Calculations on vacant O site in a stack of non-crystalline SiO2 between TaN(001) contacts with 4.0×10¹⁴ more O atoms per cm² (amorphous SiO2 region, 5.9 Å away from the last atomic plane of the electrode at interface 1, bonded to 2×Si, 8.0×10¹³ cm⁻²) with LAK (remark: one site in one model) yield a defect charge q for the Fermi level at that of the electrode of 0.00 e and a defect-induced gain in Bader electrons of the electrode of 0.00.

Calculations on an F atom (bonded to 2 Zr of the surface) of reacted hexafluorobutadiene (split into C4F4 (on O and Zr) and 2 × F (on Zr)) on pristine (-111) facet of m-ZrO2 (surface concentration Γ = 0.75 nm⁻²) with HSE06 ΔSCF on r2SCAN+rVV10 geometries (remark: not checked against measurements; other products may be lower) yield a F 1s BE relative to that of F bound to C in C4F6 vapor (1.35 Å from the adjacent heavy atom) of -4.81 eV.

With r2SCAN+rVV10//rev-vdW-DF2, we obtain for the fragmentation of adsorbed CH2CH into CH2 and CH adspecies on Si-terminated CoSi2(111) (remark: the same calculation in rev-vdW-DF2 missed its lab check) an intrinsic activation energy of the surface step, from the adsorbed reactant of 1.73 eV.

Calculations on interstitial O near the interface of SiO2 on Si3N4 (1.9 Å into the amorphous SiO2 from interface 1, bonded to 2 Si at charge +2, bonded to 2 Si at charge -2) with hybrid DFT (HSE06) (remark: one site in one model; the defect moves or rebonds away from this site) yield a total spin magnetic moment (q = +1) of 1 μB, a d(O–Si), shortest bond of the O atom, q = +1 of 1.609 angstrom, a net atomic charge on the O atom from IAO population analysis, charge state +1 of -0.92 e and a maximum Hirshfeld spin moment on a single atom (N), charge state +1 of 0.49 μB.

Calculations on the appearance of Br⁺ from gaseous FeBr2(CO)4 under electron impact (co-products: FeBr(CO)4 + 2 e⁻) with ωB97M-V//ωB97X-D3(BJ) (remark: not checked against measurements; the double hybrid and the other functionals disagree) yield a 0 K thermochemical threshold energy of 13.92 eV.

With DFT (r2SCAN), we obtain for a manganese substitutional in hexagonal close-packed Ti (remark: the same calculation in PBEsol missed its lab check) an Ω_rel of -2.5 Å3, a strain derivative of the formation energy under tensile biaxial strain in the (001) plane of 28 meV/% and a dE_f/dε (uniaxial stress ∥ [100], tensile ε > 0) of 9 meV/%.

Calculations on an O atom (bonded to 1 In, 1 Ga and 1 Zn; 3.57 Å from the defect) at an O vacancy (charge +2; the missing O was bonded to 2 In and 2 Zn; nearest metals Zn at 2.5 Å, Zn at 2.5 Å, In at 2.5 Å, In at 3.0 Å and Zn at 3.1 Å) in amorphous mixed oxide of indium, gallium and zinc in the atomic proportions 2:1:3 with LAK on r2SCAN geometries (remark: such values missed their lab check; a learned potential made the glass) yield an oxygen-17 quadrupolar coupling C_Q of 4.49 MHz.

Calculations on Ge substituting for Zn, with H added, near the a-Al2O3/a-InGaZn4O7 interface (2.3 Å from interface 1 on the amorphous InGaZn4O7 side) with TASK (remark: one site in one model; a metastable level in HSE06; the glass itself may hold the carrier; includes a wider rearrangement of the stack; the same calculation in HSE06 missed its lab check) yield an Et − Ev (+2/+1), a-InGaZn4O7 of 0.63 eV.

Calculations on the third transition state in the aqueous cleavage of the Si-O bond of Si(OH)2F-OSi(OH)3 (a cluster model of SiO2) by NH2OH (by its O) (3 further explicit waters, etchant at 1 mol/L, associative path; at this point: Si-O breaks) with B3LYP-D4/C-PCM yield an interatomic distance r(Si-O) for the bond to the departing group of 2.229 angstrom and an imaginary frequency magnitude of 126 cm-1.

With r2SCAN+rVV10, we obtain for the band of the antisymmetric deformation of CH3 bonded to O (6 modes per cell) at the reacting site after the step O-H* + Hf(OMe)4 → O-Hf(OMe)3* + MeOH on Q³ α-cristobalite SiO2(101) surface (4.9 SiOH nm⁻²) (cell area 1.6 nm²) (remark: such values missed their lab check in r2SCAN+rVV10; the product may have lower forms) a lower end of the band's harmonic frequency range of 1483 cm-1 and a highest harmonic frequency in the band of 1491 cm-1.

Calculations on Si-O cleavage by aqueous acetic acid in a Si(OH)3-OSiH3 cluster representing SiO2 (3 additional explicit H₂O, etchant at 1 mol L⁻¹, associative reaction path) with r2SCAN-D4/SMD//B3LYP-D4 (remark: this method missed its lab check; in ωB97M-V/SMD it lies below a neighboring minimum, so is no barrier from that side) yield a Gibbs free energy ΔG at 25 °C of the second transition state, in which the Si–O bond breaks and H is transferred, referenced to infinitely separated reactants of 73.5 kJ/mol.

Calculations on AlH(CH3)2 adsorbed on Al-terminated RuAl(100) precovered with 16.7 O per nm² (surface cell area 1.07 nm²) with rev-vdW-DF2 (remark: this method missed its lab check on clean surfaces; the surface itself rearranges; an adsorbed state may be short-lived; it may split as it lands; the layer has a lower arrangement that the search missed) yield a chemisorption or physisorption energy (negative if bound) of -2.05 eV and a weakening of adsorption relative to the clean surface (positive if weaker) of -0.06 eV.

Calculations on gaseous TiO (name: titanium monoxide) with CCSD(T)//ωB97X-D3(BJ) yield an AIE of 6.85 eV.

With ωB97M-V//ωB97X-D3(BJ), we obtain for the gas-phase dissociative ionization e⁻ + GeH(CF3) → Ge(CF3) + H⁺ + 2 e⁻ (remark: not checked against measurements) a 0 K thermochemical threshold energy of 16.36 eV.

Calculations on decohesion between adjacent (10-11) planes in Si3N4 [P63/m, hexagonal] (β-Si3N4-type structure, cut between atomic planes 0.26 Å apart, with N outermost on both sides) with DFT (r2SCAN) yield a number of broken bonds per unit area of 11.0 per nm² and a longitudinal elastic constant normal to the plane of 504 GPa.

With DFT (LDA), we obtain for rutile TiO2 ((111) film at +0.5% biaxial strain, space group C2/m, the ideal rutile cell's axes a ≤ b, single domain at 0 K and fixed strain) (remark: the same calculation in r2SCAN+rVV10 missed its lab check; undoped rutile TiO2 comes out much too soft) an orientationally averaged static dielectric constant of 313, a static k value in the film thickness direction of 302, a total (electronic + ionic) dielectric constant along a of 245, a zero-frequency dielectric constant for E ∥ b of 245 and a static εr along c of 449.

Calculations on a vacancy on the germanium sublattice in zinc blende Si0.5Ge0.5 [F-43m, cubic] (an ordered alloy, charge -1, spin 1/2, about Cs symmetry, nucleus: Si with 3 Ge at 2.42 to 2.46 Å, with the most spin) with hybrid DFT (HSE06) (remark: a lower, rearranged state exists; the state is in doubt; the ground state is unsure; the isotropic part lacks core polarization) yield a ²⁹Si isotropic hf coupling (Axx + Ayy + Azz)/3 of -389 MHz and an anisotropic ²⁹Si hyperfine constant b (A∥ = a + 2b) of -26.2 MHz.

Calculations on a freestanding [100]-oriented nanowire, 0.92 nm in diameter, of ScAl3 [Pm-3m, cubic] (16-atom Al12Sc4 repeat unit) with DFT (r2SCAN) yield a N_broken/N_bulk for bonds no longer than 3.47 Å in the ideal cut of 31 % and a fraction of undercoordinated atoms in the ideal bulk-cut structure of 88 %.

With r2SCAN ΔSCF, we obtain for an O atom (neighbours Ga at 1.83 Å (which has 4 O), In at 2.10 Å (6 O), In at 2.14 Å (5 O)) in amorphous mixed oxide of indium, gallium and zinc in the atomic proportions 1:2:1 (pristine, quenched model 4) (remark: not checked against measurements; a learned potential made the glass) a ΔBE(O 1s) relative to the O mean in the defect-free film of -0.04 eV.

With DFT (r2SCAN), we obtain for Ta on Be's site in wurtzite BeO [P63mc] (remark: this charge state isn't settled) a Q_Bader(Ta), q = 0 of 1.49 e.

Calculations on a magnesium interstitial in 3C-SiC [F-43m, cubic] (q = +2, n_def = 1 × 10²⁰ cm⁻³, no scattering by free carriers) with HSE06 (partly with r2SCAN force constants) + T-matrix and Boltzmann transport (remark: the same calculation in r2SCAN missed its lab check on dopants that give free carriers; the defect's scattering is probably a little low; may not be converged in the phonon mesh) yield a lattice thermal conductivity κL at 300 K with the defect modeled as a massless force-constant perturbation of 322 W/(m·K).

Calculations on a Si•(Si₂O) dangling bond near the SiO2/Si0.75Ge0.25(001) interface with the Si0.75Ge0.25 held to the Si in-plane lattice (0.7 Å into the Si0.75Ge0.25 from interface 2, total charge 0, reaction: Si-H → bare Si + H in a nearby bond) with HISS + transition-state theory with a kT/h prefactor (remark: one path at one site in one model; the same calculation in HSE06 missed its lab check) yield a base-10 logarithm of the zero-point-corrected forward rate in s⁻¹ at 125 °C of -27.2, a base-10 logarithm of the zero-point-corrected forward rate in s⁻¹ at 400 °C of -10.6, a log10 of the backward rate constant in s⁻¹, including ZPE correction, at 125 °C of 2.9 and a log10 of the backward rate constant in s⁻¹, including ZPE correction, at 400 °C of 7.2.

With RPBE on r2SCAN geometries, we obtain for Si_Ir at the unstable stacking fault along the 1/6[11-2] slip path on (111) in Ir [Fm-3m, cubic] (remark: not checked against measurements) a segregation energy at the site closest to the fault plane (negative = bound) of -0.189 eV.

Calculations on MoCl2* dissociation to MoCl* + Cl* over the hexagonal MoSi2(10-11) surface with Si termination with r2SCAN+rVV10//rev-vdW-DF2 (remark: this method puts whole depositions too far uphill; a bond is so stretched that an adsorbate may be little more than its pieces) yield a reaction energy for separately adsorbed reactants and products of -0.36 eV.